DFT results

| Formula | Symmetry | System | Functional | Remark | Result | experiment |
|---|---|---|---|---|---|---|
| MgZrRuIn | P4mm, tetragonal | - | DFT-PBEsol | - | lowest zone-center optical phonon frequency (negative if imaginary) 103.1 cm⁻¹ | - |
| wurtzite CdSe | - | -1.6% (11-20) biaxial strain | bond-order (force field) | - | lowest zone-center optical phonon frequency (negative if imaginary) 58.33 cm⁻¹ | - |
| ordered Ge₀.₈₇₅Si₀.₁₂₅ | P3m1, trigonal | -2.25% uniaxial strain parallel to [11-20] | GFN1-xTB (tight binding) | - | lowest zone-center optical phonon frequency (negative if imaginary) 40.99 cm⁻¹ | - |
| MoPt2Ni2Si4 | P3m1 | - | MACE-MPA-0 (machine-learned potential) | - | lowest zone-center optical phonon frequency (negative if imaginary) 40.88 cm⁻¹ | - |
| anatase-type ZrO₂ | - | - | DFT (LDA) | - | lowest zone-center optical phonon frequency (negative if imaginary) 117.8 cm⁻¹; direction-averaged optical dielectric constant 4.474; direction-averaged n(0) 2.115; Δn (ne − no) -0.048 | ZrO2 (baddeleyite, P21/c): size of the birefringence 0.07 (greatest minus least index); ZrO2 (phase not stated): electronic permittivity 4.8 (refractive index squared), refractive index 2.19 |
| Sn2N2S | P63/mmc | - | PET-MAD-S 1.6 (machine-learned potential) | - | lowest zone-center optical phonon frequency (negative if imaginary) -37.47 cm⁻¹ | - |
| Li2TaSbO6 | R-3 | - | AM05 | - | lowest zone-center optical phonon frequency (negative if imaginary) 99.57 cm⁻¹ | - |
| InB₃Sb₄ | R3m, rhombohedral | - | PET-OMat-S (machine-learned potential) | - | lowest zone-center optical phonon frequency (negative if imaginary) 27.89 cm⁻¹ | - |
| SnSe₂ | Fd-3m, cubic | - | DFT (LDA) | - | lowest zone-center optical phonon frequency (negative if imaginary) 39.38 cm⁻¹ | - |
| La₂ScYO₆ | P2₁/c, monoclinic | - | DFT-r2SCAN | - | lowest zone-center optical phonon frequency (negative if imaginary) 86.81 cm⁻¹ | - |
| ordered In₀.₇₅Ga₀.₂₅Se | I-42m, tetragonal | (001) plane strained biaxially by +1%, remaining dimensions unchanged | DFT (LDA) | - | lowest zone-center optical phonon frequency (negative if imaginary) -35.68 cm⁻¹ | - |
| WO₃ | Pm-3m, cubic | (110) plane strained biaxially by +1.6%, remaining dimensions unchanged | PET-OMat-S (machine-learned potential) | - | lowest zone-center optical phonon frequency (negative if imaginary) -268.2 cm⁻¹ | - |
| ZrMo7Si8 | Pmmm | - | MACE-MPA-0 (machine-learned potential) | doubtful: it relaxed to a cell whose proportions differ from the given one's by over 8% | lowest zone-center optical phonon frequency (negative if imaginary) -166.3 cm⁻¹ | - |
| TiVW | Imma | - | PET-OMat-S (machine-learned potential) | - | lowest zone-center optical phonon frequency (negative if imaginary) 114.2 cm⁻¹ | - |
| Al2PSb | R3m | - | DFT-PBEsol | - | lowest zone-center optical phonon frequency (negative if imaginary) 71.14 cm⁻¹ | - |
| ordered HgS₀.₂₅Se₀.₇₅ | Cm, monoclinic | - | MACE-MPA-0 (machine-learned potential) | - | lowest zone-center optical phonon frequency (negative if imaginary) 19.26 cm⁻¹ | - |
| ordered PbS₀.₅Se₀.₅ | R-3m, rhombohedral | +1.5% (0001) biaxial strain | DFT-PBEsol | - | lowest zone-center optical phonon frequency (negative if imaginary) 44.81 cm⁻¹ | - |
| galena (PbS) | Fm-3m, cubic | (001) plane strained biaxially by +2.25%, remaining dimensions unchanged | DFT-PBE | - | lowest zone-center optical phonon frequency (negative if imaginary) -57.68 cm⁻¹ | - |
| ordered In₀.₅Ga₀.₅N | P-4m2, tetragonal | - | DFT-PBE | - | lowest zone-center optical phonon frequency (negative if imaginary) 143.7 cm⁻¹ | - |
| ordered Ta₀.₅Nb₀.₅N | Pmm2, orthorhombic | - | PET-OMat-S (machine-learned potential) | - | lowest zone-center optical phonon frequency (negative if imaginary) 198.8 cm⁻¹ | - |
| LuSc₂F₉ | Cmmm, orthorhombic | - | DFT-PBEsol | - | lowest zone-center optical phonon frequency (negative if imaginary) 16.36 cm⁻¹; direction-averaged optical dielectric constant 2.179; direction-averaged n(0) 1.476 | - |
| VNiCu | Imm2, orthorhombic | - | PET-OMat-S (machine-learned potential) | - | lowest zone-center optical phonon frequency (negative if imaginary) 162.3 cm⁻¹ | - |
| YInGa₂O₆ | P-3m1, trigonal | - | SevenNet-0+D3(BJ) (machine-learned potential) | - | lowest zone-center optical phonon frequency (negative if imaginary) 85.93 cm⁻¹ | - |
| CaTiO2Te | P3m1 | +4.5% shear strain between [0001] and [1-100] | DFT-PBE | - | lowest zone-center optical phonon frequency (negative if imaginary) 94.43 cm⁻¹ | - |
| WMo₃S₆Se₂ | P-6m2, hexagonal | - | PET-OMat-S+D3(BJ) (machine-learned potential) | - | lowest zone-center optical phonon frequency (negative if imaginary) 17.71 cm⁻¹ | - |
| In₃GaSe₃S | P3m1, trigonal | under an applied pressure of 4 GPa | PET-OMAD-S+D3(BJ) (machine-learned potential) | - | lowest zone-center optical phonon frequency (negative if imaginary) 26.32 cm⁻¹ | - |
| GaS | - | 2D sheet | DFT-PBEsol | - | lowest zone-center optical phonon frequency (negative if imaginary) 67.45 cm⁻¹ | - |
| half-Heusler YPtBi | - | +2% uniaxial strain parallel to [111] | PET-MAD-S 1.6+D3(BJ) (machine-learned potential) | - | lowest zone-center optical phonon frequency (negative if imaginary) 107.4 cm⁻¹ | - |
| La₂RuInO₆ | Fm-3m, cubic | - | SevenNet-l3i5 (machine-learned potential) | - | lowest zone-center optical phonon frequency (negative if imaginary) -262.5 cm⁻¹ | - |
| CdHgSnTe₄ | I-4, tetragonal | - | PET-OMat-S (machine-learned potential) | - | lowest zone-center optical phonon frequency (negative if imaginary) 34.56 cm⁻¹ | - |
| fluorite CdF₂ | Fm-3m, cubic | - | r2SCAN+D3(BJ) | doubtful | lowest zone-center optical phonon frequency (negative if imaginary) 239.4 cm⁻¹ | - |
| TiNbSi₄ | Amm2, orthorhombic | - | MACE-MPA-0 (machine-learned potential) | - | lowest zone-center optical phonon frequency (negative if imaginary) 123.9 cm⁻¹ | - |